Ti4NbRu5 (P4/m) | MACE-MPA-0 (machine-learned potential) | enthalpy of formation: -0.65 eV atom⁻¹
La$_2$ScAlO$_6$ (R$\bar{3}$, no. 148) | r²SCAN | enthalpy of formation: -3.71 eV atom⁻¹
NbS2 (P63/mmc), sheet, 1 layer | LDA (remark: doubtful: it includes the strain energy of another functional's geometry) | enthalpy of formation: -1.19 eV atom⁻¹
ordered SnTe$_{0.5}$S$_{0.5}$Se (P2/m) | optB88-vdW (remark: doubtful: it includes the strain energy of another functional's geometry) | enthalpy of formation: -0.30 eV atom⁻¹
AlIn3P2As2 (P1) | r²SCAN | enthalpy of formation: -0.45 eV atom⁻¹
ordered Ta$_{0.6}$Nb$_{0.4}$C (R$\bar{3}$m, no. 166) | PET-OMAD-S (machine-learned potential) | enthalpy of formation: -0.67 eV atom⁻¹
Ge$_3$C (P$\bar{6}$m2, no. 187) | MACE-MPA-0 (machine-learned potential) | enthalpy of formation: 0.51 eV atom⁻¹
ordered Al$_{0.5}$Ga$_{0.5}$Sb (Cm, no. 8) | MACE-MPA-0 (machine-learned potential) | enthalpy of formation: -0.17 eV atom⁻¹